Simulation summary

Task: estimate the DFT-PBEsol result for Cu (fcc) sigma-3 (111)[1-10] symmetric tilt grain boundary containing Cl (solute coverage of one atom per 0.66 nm²) (remark: only its sign in r2SCAN was checked against measurements).
Answer: change in ideal work of separation per segregant atom, Rice-Wang thermodynamic model, segregant remaining at its as-fractured site (negative if embrittling) -2.82 eV

Task: estimate the DFT-PBEsol result for O at the coincidence interface between Ru(0001) and β-Si3N4(0001) (1 solute per 1.58 nm², 25:3 surface unit cell match, twist angle 30°, Si3N4 strain 2.6% and 2.6%) (remark: the same calculation in r2SCAN missed its lab check; an idealized interface, with no sites tried inside the Si3N4; includes a transfer of charge that parted faces wouldn't have).
Answer: solute-induced change in the work of separation per solute atom in the Rice-Wang model, solute on the Si3N4 side after fracture (negative = embrittling) 0.76 eV

Task: estimate the RPBE result for interstitial F at the coincidence interface of Si-terminated CoSi2(111) with N-terminated wurtzite AlN(000-1) (1 solute per 1.10 nm², 9:13 surface unit cell match, twist angle 13.9°, AlN strain 0.7% and 0.7%) (remark: the same calculation in r2SCAN missed its lab check; an idealized interface, with no sites tried inside the AlN; a lower, rearranged form isn't counted; a lower, rearranged form on a fracture surface isn't counted; the conductor would break within itself first; includes a transfer of charge that parted faces wouldn't have).
Answer: solute-induced change in the work of separation per solute atom in the Rice-Wang model, solute on the AlN side after fracture (negative = embrittling) -0.26 eV

Q: What does RPBE give for N at the coincidence interface of Cu(111) with Ta-terminated trigonal Ta2N(0001) (one solute atom per 0.72 nm², matched at 13:9 surface cells, rotated by 13.9°, Ta2N strained by -1.2% and -1.2%) (remark: the same calculation in r2SCAN missed its lab check; an idealized interface, with no sites tried inside the Ta2N; the conductor would break within itself first)?
A: The Rice-Wang ΔW_sep per solute, solute retained on the cleaved Cu surface (< 0 embrittling) is 1.77 eV.

Task: estimate the DFT (r2SCAN) result for the O atom at the [1-210]-axis symmetric tilt grain boundary on the (10-11) plane of hcp Ru (solute coverage of one atom per 0.66 nm²) (remark: only its sign was checked against measurements).
Answer: Rice-Wang strengthening energy per solute atom (positive = strengthening, negative = embrittling), solute in its most stable site on either fracture surface -3.39 eV and ΔW_sep per unit area with the solute on its preferred fracture surface, at the most stable site -0.83 J m-2

Task: estimate the rev-vdW-DF2 result for interfacial Ag in a coherent heterostructure of Cu(111) and two h-BN layers (1 solute per 0.66 nm², 1:1 surface unit cell match, twist angle 0°, BN strain 0.7% and 0.7%) (remark: the same calculation in r2SCAN missed its lab check; an idealized interface, with no sites tried inside the BN; includes a transfer of charge that parted faces wouldn't have).
Answer: solute-induced change in the work of separation per solute atom in the Rice-Wang model, solute on the BN side after fracture (negative = embrittling) 2.54 eV

Q: What does RPBE give for interstitial H at the coincidence interface of Si-terminated CoSi2(111) with Ta-terminated WC-type TaN(0001) (one solute atom per 0.86 nm², matched at 7:12 surface cells, rotated by 10.9°, TaN strained by -2.2% and -2.2%) (remark: the same calculation in r2SCAN missed its lab check; an idealized interface, with no sites tried inside the TaN; the conductor would break within itself first)?
A: The solute-induced change in the work of separation per solute atom in the Rice-Wang model, solute on the CoSi2 side after fracture (negative = embrittling) is -0.09 eV.

Q: What does DFT-PBEsol give for S substituting for Ti at the coincidence interface of C54 TiSi2(001) with bcc Ta(110) (one impurity atom per 1.18 nm², supercell of 6:15 surface unit cells, 10.7° in-plane rotation, 1.6% and 0.2% strain applied to tantalum, indexed with a < b < c) (remark: the same calculation in r2SCAN missed its lab check; an idealized interface, with no sites tried inside the Ta; the conductor would break within itself first)?
A: The Rice-Wang ΔW_sep per solute, solute retained on the cleaved Ta surface (< 0 embrittling) is -3.08 eV.